DFT results

At the HSE06 level, Ba1 Ni2 O7 Ti2 (I4/mmm, No. 139) (remark: not the ground state) shows a magnetization M of 0.33 μB per atom.